| crystal | symmetry | theory | remark | piezoelectric constant d22 [pC/N] |
|---|---|---|---|---|
| AuCuGa₂O₄ | No. 187 | DFT-r2SCAN | signs depend on the cell's orientation | -0.3 |